Pt4SSe4Te3 (Pm), neutral Pt vacancy (site 3 of 4), 24-atom cell, from the pure elements by rVV10 (remark: doubtful: this method may have relaxed the cell to another structure than the given one) => defect formation enthalpy ΔHf 2.37 eV
baryte-type cesium permanganate (001), 7.9-Å-thick slab by DFT-r2SCAN => valence band maximum below the vacuum level 7.53 eV
Y6MoSb2 (10-10) (P-62m), 21.0-Å-thick slab by BEEF-vdW => work function Φ 3.14 eV
Bi3GaS3TeSe2 (Pm) by r²SCAN+rVV10 => volume per atom 28.1 Å³/atom
Rb2TeBr4I2 (101) (I4/m), 19.1-Å-thick slab by DFT-r2SCAN => valence band maximum below the vacuum level 6.10 eV
Mg6GaO8 (Fm-3m), neutral O vacancy (5-fold site), 30-atom cell, from the pure elements by DFT-PBEsol => defect formation enthalpy ΔHf 0.64 eV
MoPAs (Cmc21) by MACE-MPA-0 (machine-learned potential) => volume per atom 15.6 Å³/atom
AgBrCl, neutral Cl vacancy in a sheet, 36-atom cell, from the pure elements by DFT-HSE06 (remark: doubtful: it includes the strain energy of another functional's geometry) => defect formation enthalpy ΔHf 0.17 eV
BaFeP (100) (P4/nmm), 5.7-Å-thick slab by DFT-HSE06 => calculated energy gap 0.00 eV
Ta2PdS6 (C2/m), vanadium replacing Ta, 16.7% V doping by vdW-DF3-opt1 => electronic DOS in a window of about ±0.4 eV centered on the Fermi energy 0.178 states/eV per atom
Sr2PbO4-type manganese orthogermanate by DFT (LDA) (remark: not the ground state) => calculated energy gap 0.00 eV
YScC3N6 (Cm) by MACE-MPA-0 (machine-learned potential) => transverse sound velocity vt of the polycrystalline aggregate 3.645 km s⁻¹, Debye characteristic temperature from elastic data 528.9 K
ScZrCu10 (Pmmm), neutral B at an interstitial site (B_i), 24-atom simulation cell by HISS => electronic DOS in a window of about ±0.4 eV centered on the Fermi energy 0.389 states/eV per atom
SrCaU2O8 (P2/m) by DFT-r2SCAN (remark: doubtful) => orientationally averaged effective hole mass (harmonic average) 2.205 m₀
VCrFe (P4/nmm) by PET-OMat-S (machine-learned potential) => volume per atom 12.0 Å³/atom
ZrS2I2 (C2/m), neutral antisite Zr on the S sublattice (ZrS) (site 1 of 2), 30-atom simulation cell by r²SCAN+D3(BJ) => largest displacement magnitude among host-lattice atoms 1.027 Å